Calculations on Ba2FeNbO6 in P4/mmm (+1.5% biaxial strain in the (001) plane, other dimensions held) with DFT-PBEsol yield a nearest-neighbor distance averaged over all atoms of 2.156 Å, a min. O–1NN distance of 1.958 Å and a maximum first-shell O–neighbour separation r_max of 2.173 Å.
With DFT-PBE, we obtain for rhombohedral ScAlP₂ in No. 166 (keeping the ScAlAs₂ lattice) a nearest-neighbor distance averaged over all atoms of 2.669 Å and an average of the 6 shortest interatomic distances from the P site of 2.702 Å.
With DFT-PBEsol, we obtain for hexagonal Y₂TlP₃ in No. 187 (keeping the Y₂InP₃ lattice) a nearest-neighbor distance averaged over all atoms of 2.779 Å and an average of the 6 shortest interatomic distances from the Tl site of 2.823 Å.
With DFT-PBEsol, we obtain for a nanosheet of NiSe a nearest-neighbor distance averaged over all atoms of 2.337 Å, a thickness between the outermost atoms of 2.983 Å, a lattice constant a of 3.598 Å and an average of the 8 shortest interatomic distances from the Ni site of 2.441 Å.
Calculations on TaIr3 in Pm-3m (on the lattice of HfIr3) with DFT-PBE yield a nearest-neighbor distance averaged over all atoms of 2.804 Å and an average of the 12 shortest interatomic distances from the Ta site of 2.804 Å.
With DFT-PBEsol, we obtain for GeSi2 in P3m1 (-3% uniaxial strain along [0001], other dimensions held) a nearest-neighbor distance averaged over all atoms of 2.344 Å, a min. Ge–1NN distance of 2.359 Å and a maximum first-shell Ge–neighbour separation r_max of 2.379 Å.
With DFT-r2SCAN, we obtain for tetragonal MnCoRh₆ in No. 123 (keeping the MnCoPt₆ lattice) a nearest-neighbor distance averaged over all atoms of 2.717 Å and an average of the 12 shortest interatomic distances from the Rh site of 2.755 Å.
Calculations on hexagonal CoSe in No. 194 (under uniaxial strain of +1.5% in the [0001] direction, other dimensions fixed) with DFT-PBEsol yield a nearest-neighbor distance averaged over all atoms of 2.428 Å, a min. Co–1NN distance of 2.428 Å and a maximum first-shell Co–neighbour separation r_max of 2.596 Å.
With DFT-PBEsol, we obtain for Ga2Al3N5 in R3m (+3% shear strain between [11-20] and [1-100]) a nearest-neighbor distance averaged over all atoms of 1.898 Å, a min. Al–1NN distance of 1.887 Å and a maximum first-shell Al–neighbour separation r_max of 1.919 Å.
Calculations on a nanosheet of VOBr (keeping the TiOBr lattice) with DFT-PBEsol yield a nearest-neighbor distance averaged over all atoms of 2.183 Å, a thickness between the outermost atoms of 5.195 Å and an average of the 4 shortest interatomic distances from the V site of 2.026 Å.
Calculations on orthorhombic LaScO₃ in No. 62 (under uniaxial strain of +4.5% in the [100] direction, other dimensions fixed) with DFT-PBEsol yield a nearest-neighbor distance averaged over all atoms of 2.168 Å, a min. O–1NN distance of 2.105 Å and a maximum first-shell O–neighbour separation r_max of 2.524 Å.
Calculations on LuNi2B2C in I4/mmm (+1.5% uniaxial strain along [110], other dimensions held) with DFT-PBEsol yield a nearest-neighbor distance averaged over all atoms of 1.839 Å, a min. Lu–1NN distance of 2.426 Å and a maximum first-shell Lu–neighbour separation r_max of 2.463 Å.